Simulation summary

Rb₂TcBr₄F₂ (space group #12)
functional: r2SCAN+rVV10
volume: 27.8 Å3/atom

TiTaRh (space group #12)
functional: DFT-r2SCAN
volume: 16.0 Å3/atom